DFT results

Within HSE06, a Cs-on-K substitution in orthorhombic ordered K<sub>0.2</sub>Na<sub>0.8</sub>I [Immm] (1 out of 5) is found to have a theoretical widest gap near the Fermi level of 4.526 eV and a theoretical gap between filled and empty levels of 4.526 eV.

A neutral Ga monovacancy (site 1 of 6) in triclinic ordered In<sub>0.25</sub>Ga<sub>0.75</sub>Te<sub>0.25</sub>Se<sub>0.75</sub> [P1] (32-atom cell, μ<sub>i</sub> = μ<sub>i</sub>(pure element)) was studied in r2SCAN+D3(BJ)-ATM+SOC (remark: doubtful: it includes the strain energy of another functional's geometry), where its defect formation energy equals 2.04 eV.

Within r2SCAN, the (010) surface of RhBi2 [P21/c] (6.8 Å film) (remark: doubtful: the gap is so narrow that the bands may be crossed or inverted) is found to have a theoretical band gap of 0.13 eV. When bulk RhBi2 (phase not stated) is measured, the band gap is 0 eV (a metal, no gap).

The (110) surface of BaZnIn4 [Cmcm] (9.0 Å film) was studied in PBEsol, where its surface energy equals 0.62 J/m².